| crystal | system | theory | remark | quadrupole coupling C_Q of ⁷¹Ga [MHz] |
|---|---|---|---|---|
| amorphous InGaZnO4 with a low mass density of 4.75 g cm⁻³ | Ga atom (bonded to 4 O at 1.81 to 1.86 Å), quenched structure 5, no defects | HSE06 on r²SCAN geometries | such values missed their lab check; a learned potential made the glass | 15.2 |